DFT results

[r2SCAN] Zr4Ir4Sn3 (P-43m): calculated density = 9.86 g/cc, formation energy ΔE_cp relative to the most competing phases = 293 meV/atom, E_coh = 6.11 eV atom⁻¹, total DOS at the Fermi energy = 1.32 per eV per atom
[r2SCAN] Li2NiAlO4 (Imma): calculated density = 4.26 g/cc, E_coh = 5.01 eV atom⁻¹, total DOS at the Fermi energy = 0.221 per eV per atom
[r2SCAN] KNaCaSn (P4/nmm): calculated density = 2.93 g/cc, formation energy ΔE_cp relative to the most competing phases = -4 meV/atom, E_coh = 2.22 eV atom⁻¹
[r²SCAN+rVV10] NiBi2 (C2/m): calculated density = 10.98 g/cc, formation energy ΔE_cp relative to the most competing phases = 46 meV/atom, E_coh = 3.29 eV atom⁻¹, total DOS at the Fermi energy = 0.59 per eV per atom
[r2SCAN] U4W2Co9B4 (P6/mmm): calculated density = 13.50 g/cc, E_coh = 5.71 eV atom⁻¹, total DOS at the Fermi energy = 0.641 per eV per atom
[r2SCAN] KZnSb (P6_3/mmc): calculated density = 4.02 g/cc, formation energy ΔE_cp relative to the most competing phases = -107 meV/atom, E_coh = 2.15 eV atom⁻¹
[r2SCAN] Cs2PtI4 (P4/mmm): calculated density = 4.45 g/cc, formation energy ΔE_cp relative to the most competing phases = 26 meV/atom, E_coh = 2.83 eV atom⁻¹
[r2SCAN] NbRhGe (Pnma): calculated density = 9.66 g/cc, formation energy ΔE_cp relative to the most competing phases = -109 meV/atom, E_coh = 5.92 eV atom⁻¹, total DOS at the Fermi energy = 0.20 per eV per atom
[PBE] Cs2WF6 (C2/m): calculated density = 5.06 g/cc, formation energy ΔE_cp relative to the most competing phases = -4 meV/atom, E_coh = 4.52 eV atom⁻¹
[r2SCAN] TlZrF5 (P2_1/c): calculated density = 6.18 g/cc, formation energy ΔE_cp relative to the most competing phases = -18 meV/atom, E_coh = 5.23 eV atom⁻¹; vs expt.: density 6.12 g/cm³ (single crystal)
[r2SCAN] UReB4 (Pbam): calculated density = 12.53 g/cc, total DOS at the Fermi energy = 0.41 per eV per atom
[r2SCAN] SrAg5 (P6/mmm): calculated density = 8.02 g/cc, formation energy ΔE_cp relative to the most competing phases = -25 meV/atom, E_coh = 2.87 eV atom⁻¹, total DOS at the Fermi energy = 0.38 per eV per atom; vs expt.: density 8.16 g/cm³ (hexagonal)